DFT results

rhombohedral YSc2Se (No. 160) by rSCAN → calculated band gap Eg 0.00 eV